First-principles data

AgInP2O7 (P21/c), (100) surface, ending in O over O and P, from the bulk band edges / HSE06 / E_vac − E_CBM: 3.86 eV
orthorhombic Al4NiCe(100) slab (#63), Al4NiCe-terminated, with Al4NiCe beneath / r2SCAN / E_vac − EF: 3.99 eV
Cu2MoSe4 (P-42m), self-trapped electron / r2SCAN+rVV10 (remark: no self-trapped carrier was found) / trapping energy: 0.00 eV
Lu3Al5O12 (Ia-3d), neutral Al vacancy, site 24d at 0.38 0 0.25, Al-rich / r2SCAN / unrelaxed defect formation energy: 13.02 eV / ΔM_tot: 1 μB
tetragonal SnCrRh2(001) slab (#139), CrSn-terminated, with 2 Rh beneath / r2SCAN / E_vac − EF: 4.18 eV
monoclinic Cu2SiSe3 (#9), V_Cu defect, Wyckoff position 4a at (0, 0.09, 0), chemical potentials most favourable to the defect / r2SCAN with HSE06 band edges / defect formation energy at the valence band maximum (q = 0): 0.64 eV / defect formation energy at the valence band maximum (q = -1): 0.68 eV
sulvanite-type copper niobium sulfide, Cl_S defect / r2SCAN with HSE06 band edges / ZPL for capture of a valence-band hole (initial charge state 0): 1.71 eV / relaxation energy for hole capture in charge state 0: 0.24 eV / average phonon energy ⟨ħω⟩ for hole trapping at a defect of charge 0: 28 meV / lower-bound estimate of the Huang–Rhys parameter S for hole trapping in charge state 0: 8.7 / classical barrier height Eb for nonradiative h⁺ capture at q = 0: 2.21 eV / photoluminescence peak energy for radiative recombination of a valence-band hole with the defect in charge state 0: 1.46 eV
monoclinic V3AgO8(10-1) slab (#11), terminated by half a plane of Ag, with O beneath / r2SCAN / change in distance of the outermost Ag atoms from the slab midplane on relaxation: -0.27 Å